First-principles data

cubic Laves phase NaPt2, at 2.5 GPa
functional: PBEsol
density ρ: 13.36 g/cm^3
⟨d_NN⟩: 2.779 Å
average nearest-neighbor distance at the 6-coordinate Pt site: 2.628 Å

rhombohedral AgBr2Cu in R3m, +2.25% [0001] uniaxial strain
functional: PBE
average strain perpendicular to the loading direction: -0.950 %

β-CuPd, -2% (001) biaxial strain
functional: AM05
lowest q = 0 optical phonon frequency ν_opt (minus sign if imaginary): 227.3 cm^-1

hexagonal Bi3Pd4Sb in P-6m2
functional: MACE-MPA-0 (machine-learned potential)
remark: without LO-TO splitting
highest Γ-point phonon frequency: 161 cm^-1

tetragonal CuIn2Te4 in I-4
functional: SCAN
calculated energy gap: 0.00 eV

monoclinic Fe3Ni4 in C2/m
functional: PBEsol
electronic density of states near the Fermi level (within about 0.2 eV): 0.982 states/eV per atom
spin polarization near E_F: -65.93 %
maximum local spin moment: 2.646 μB

Cs2TlBiF6 in Fm-3m
functional: PBEsol
average electron effective mass: 0.45 m₀

Al3PAs2 in Cmc21
functional: PBEsol
K_0: 77 GPa

orthorhombic Cr2MoPb6 in C222
functional: PET-OMat-S (machine-learned potential)
remark: not the ground state
lowest q = 0 optical phonon frequency ν_opt (minus sign if imaginary): -42.70 cm^-1

hexagonal InO4RbSi in P6_3
functional: MACE-MPA-0 (machine-learned potential)
average volume per atom: 18.0 Å^3/atom

monoclinic CGe3Si8 in Cm
functional: GFN1-xTB (tight binding)
remark: without LO-TO splitting
highest Γ-point phonon frequency: 552 cm^-1

Ti2PtPdSi2 in Pmn21, -1.2% uniaxial strain along [001]
functional: r²SCAN
first-shell Ti bond distance (max.): 3.369 Å
average strain perpendicular to the loading direction: 0.368 %

trigonal C3Ge2Si4Ta in P3m1
functional: r²SCAN
remark: doubtful: it includes the strain energy of another functional's geometry
formation energy per atom: 0.12 eV/atom

orthorhombic Mo3Ta2W in Amm2, strained +6.75% in shear between [001] and [100]
functional: PBE
electronic density of states near the Fermi level (within about 0.2 eV): 0.525 states/eV per atom
elastic strain energy: 26.17 meV per atom
shear stress component: 7.439 GPa

trigonal AlN3ScY in P3m1, -0.8% [1-100] uniaxial strain
functional: PBE
average volume per atom: 11.5 Å^3/atom

tetragonal Co3FeMnPt3 in P4mm
functional: PBEsol
net magnetization: 1.51 μB/atom

eta-carbide CCo2W4
functional: PBE
length of lattice vector a: 11.30 Å
measured: a = 11.21 Å

trigonal CaN2Zn2 in P-3m1
functional: PET-MAD-S 1.6 (machine-learned potential)
remark: without LO-TO splitting
highest Γ-point phonon frequency: 467 cm^-1

tetragonal CO4Si in I4_1md, +2.4% uniaxial deformation along [110], cell otherwise fixed
functional: r²SCAN
average electron effective mass: 0.46 m₀

MnFe2 in P-3m1
functional: PBE
average volume per atom: 11.3 Å^3/atom

cubic GeMnNiRh in F-43m
functional: PBEsol
electronic density of states near the Fermi level (within about 0.2 eV): 0.796 states/eV per atom
average v_F: 3.505 10⁵ m/s
spin polarization near E_F: -32.31 %
maximum local spin moment: 3.351 μB

tetragonal AsB2N in P-4m2, -1.5% uniaxial deformation along [001], cell otherwise fixed
functional: WC
elastic strain energy: 2.909 meV per atom
tension-positive uniaxial stress: -6.662 GPa

rutile O2Ti, at 3 GPa
functional: GW (G₀W₀@PBE)
calculated lowest direct bandgap: 3.188 eV
measured: O2Ti (rutile, P42/mnm) at ambient pressure: smallest direct gap = 3.2 eV

cubic F6GaNa3 in Fm-3m
functional: SCAN
remark: doubtful
hole effective mass (harmonic mean over directions): 3.217 m₀